First-principles data

Formula & Space group & Case & Theory & Result \\
\hline
AuScGe & Pnma, #62 & - & r²SCAN & Au NQCC (absolute value) 114 MHz; highest Au NQR frequency 59.4 MHz \\
Cd2Re2O7 & Fd-3m & - & vdW-DF-cx & net spin moment 0.00 μB/atom \\
PtMnGeO$_{6}$ & P$\bar{3}$1c, #163 & - & r2SCAN+U & bulk modulus B 180 GPa \\
pyrite-type IrTe$_{2}$ & - & Ir-193 Moessbauer spectrometry & r²SCAN & Ir Mössbauer ΔE$_{Q}$ -0.53 mm/s; V$_{zz}$ at the Ir nucleus -3.45 ×10²¹ V/m²; EFG asymmetry parameter η at the Ir site 0.00 \\